Calculated properties

| compound | system | method | force pulling the GeCl back (at 148.96 fs) [eV/Å] | force pulling the GeCl back (at 174.03 fs) [eV/Å] | force pulling the GeCl back (at 203.47 fs) [eV/Å] | force pulling the GeCl back (at 243.37 fs) [eV/Å] | force pulling the GeCl back (at 288.73 fs) [eV/Å] |
|---|---|---|---|---|---|---|---|
| Ge(100)-(2×1), with one Cl on each dimer atom | recoil ejection of GeCl from the surface, kick 50° from the outward normal at a random open azimuth to the group GeCl as a whole, which has 3 Ge-Ge bonds to the surface and whose Ge lies 2.03 Å below the highest atom, 1.28 nm² cell at 0 K, one trajectory after a recoil of 10.4 eV | r²SCAN molecular dynamics | 0.90 | 1.32 | 1.35 | 0.51 | 0.18 |